Ba3Cu4Sb4 in C2/m / DFT-r2SCAN / density ρ 6.50 g cm⁻³ / signed distance to the hull of all other phases (positive above) 26 meV atom⁻¹ / cohesive energy 3.58 eV per atom / DOS at EF 0.16 per eV per atom
Cd7CuHg24Se32 in Cm / r²SCAN+rVV10 / density ρ 7.45 g cm⁻³ / signed distance to the hull of all other phases (positive above) 31 meV atom⁻¹ / cohesive energy 2.16 eV per atom / DOS at EF 0.19 per eV per atom
BiS3Sc in R3c / r²SCAN+rVV10 / density ρ 4.91 g cm⁻³ / signed distance to the hull of all other phases (positive above) 40 meV atom⁻¹ / cohesive energy 4.47 eV per atom
MgMnO12P3Ti in Cc / r²SCAN+U / density ρ 3.17 g cm⁻³ / signed distance to the hull of all other phases (positive above) 24 meV atom⁻¹
BeP4Si2Zn in I-4 / DFT-r2SCAN / density ρ 2.97 g cm⁻³ / signed distance to the hull of all other phases (positive above) 10 meV atom⁻¹ / cohesive energy 3.94 eV per atom
CaH6RuY in F-43m / DFT-r2SCAN / density ρ 4.33 g cm⁻³ / signed distance to the hull of all other phases (positive above) 43 meV atom⁻¹ / cohesive energy 3.58 eV per atom / DOS at EF 0.24 per eV per atom
GaIr2O6 in P321 / DFT-r2SCAN / density ρ 9.95 g cm⁻³ / signed distance to the hull of all other phases (positive above) 72 meV atom⁻¹ / cohesive energy 4.94 eV per atom / DOS at EF 0.47 per eV per atom
Ge8Ni13Zn in P3121 / DFT-r2SCAN / density ρ 8.84 g cm⁻³ / signed distance to the hull of all other phases (positive above) 11 meV atom⁻¹ / cohesive energy 4.48 eV per atom / DOS at EF 0.46 per eV per atom
KLi3SiO4 in I4/m / DFT-r2SCAN / density ρ 2.59 g cm⁻³ / signed distance to the hull of all other phases (positive above) 13 meV atom⁻¹ / cohesive energy 4.89 eV per atom
Al3BaPd2 in P6/mmm / r²SCAN+rVV10 / density ρ 6.01 g cm⁻³ / signed distance to the hull of all other phases (positive above) 125 meV atom⁻¹ / cohesive energy 4.33 eV per atom / DOS at EF 0.65 per eV per atom
Mg2RhGe in P63/mmc / DFT-r2SCAN / density ρ 5.38 g cm⁻³ / signed distance to the hull of all other phases (positive above) -8 meV atom⁻¹ / cohesive energy 3.71 eV per atom / DOS at EF 0.23 per eV per atom
Ge15O48RuSr16 in Fm-3m / r²SCANh / density ρ 6.36 g cm⁻³ / signed distance to the hull of all other phases (positive above) 79 meV atom⁻¹
Ag2Al3Ca in P6/mmm / DFT-r2SCAN / density ρ 4.86 g cm⁻³ / signed distance to the hull of all other phases (positive above) -29 meV atom⁻¹ / cohesive energy 3.41 eV per atom / DOS at EF 0.25 per eV per atom
α-B2O3 / r²SCAN+rVV10 / density ρ 2.60 g cm⁻³ / signed distance to the hull of all other phases (positive above) -1297 meV atom⁻¹ / cohesive energy 6.81 eV per atom; vs lab value: density = 2.56 g/cm³ (B2O3-I (hexagonal)), cohesive energy = 6.4718 eV per atom (hexagonal, 0 K)
defect chalcopyrite HgIn2Se4 / r²SCAN+rVV10 / density ρ 6.19 g cm⁻³ / signed distance to the hull of all other phases (positive above) -22 meV atom⁻¹ / cohesive energy 2.97 eV per atom; vs lab value: density = 6.3 g/cm³ (defect chalcopyrite)
CsMo3Se3 in P63/m / DFT-r2SCAN / density ρ 5.91 g cm⁻³ / signed distance to the hull of all other phases (positive above) -64 meV atom⁻¹ / cohesive energy 4.47 eV per atom; vs lab value: density = 6.15 g/cm³ (X-ray density)
AsBSi2 in I-42d / DFT-r2SCAN / density ρ 3.63 g cm⁻³ / signed distance to the hull of all other phases (positive above) 20 meV atom⁻¹ / cohesive energy 4.69 eV per atom
Ni7O16Sn in P-3m1 / r²SCAN+U+rVV10 / density ρ 5.41 g cm⁻³ / signed distance to the hull of all other phases (positive above) 221 meV atom⁻¹
Ca7Cu16MoS16 in C2/m / DFT-r2SCAN / density ρ 4.67 g cm⁻³ / signed distance to the hull of all other phases (positive above) 92 meV atom⁻¹ / cohesive energy 4.20 eV per atom
InMoO3 in P21/m / r²SCAN+U+rVV10 / density ρ 6.02 g cm⁻³ / signed distance to the hull of all other phases (positive above) 169 meV atom⁻¹
skutterudite NiSb3 / DFT-r2SCAN / density ρ 7.26 g cm⁻³ / signed distance to the hull of all other phases (positive above) 16 meV atom⁻¹ / cohesive energy 3.18 eV per atom / DOS at EF 0.62 per eV per atom
Zr2GeSi3 in C2221 / DFT-r2SCAN / density ρ 5.54 g cm⁻³ / signed distance to the hull of all other phases (positive above) 135 meV atom⁻¹ / cohesive energy 5.40 eV per atom / DOS at EF 0.32 per eV per atom
ordered Sc1.5Al0.5N in P63/mmc / DFT-r2SCAN / density ρ 3.62 g cm⁻³ / signed distance to the hull of all other phases (positive above) 59 meV atom⁻¹ / cohesive energy 5.78 eV per atom / DOS at EF 0.35 per eV per atom
HfSiTa in I4/mmm / r²SCAN+rVV10 / density ρ 12.20 g cm⁻³ / signed distance to the hull of all other phases (positive above) 44 meV atom⁻¹ / cohesive energy 7.33 eV per atom / DOS at EF 0.38 per eV per atom